DFT results

[ωB97X-D3(BJ)] reactant complex of the gas-phase ligand exchange WOF4 + Al(N(CH3)2)3 → WO(N(CH3)2)F3 + Al(N(CH3)2)2F, spin multiplicity 1: Al-F distance (bond that the reaction forms) = 3.52 Å, Al-F Mayer bond order (bond that the reaction forms) = 0.00
[ωB97X-D3(BJ)] TS for the homogeneous vapor-phase exchange of ligands that converts SiF(CH₃)₃ and Al(CH₃)₃ into Si(CH₃)₄ and Al(CH₃)₂F, reaction path with spin multiplicity 1: Al-F distance (forming bond) = 1.80 Å, Al-F Mayer bond order (forming bond) = 0.57